Simulation summary

compound & space group & case & method & DOS within ~0.2 eV of E$_F$ [states/eV per atom] \\
\hline
FeMoV$_6$ & No. 123 & - & SCAN+rVV10 & 0.938 \\
Ti$_2$WSi$_2$C$_5$ & No. 160 & at 7.5 GPa & GGA-PBEsol & 0.326 \\